- (101)-oriented alpha-cristobalite SiO₂ with 4.9 Q3 Si-OH surface sites per nm², band of the Si-O stretch of OH bonded to Si (mixed with the bend of OH bonded to Si; motion of the slab's own bonds; 3 modes per cell) at the reacting site before the step O-H* + SiPh(OMe)3 → O-SiPh(OMe)2* + MeOH, 1.6 nm² cell: PBEsol (remark: not checked against measurements) infrared intensity (per cell, field normal to the surface) 220 km/mol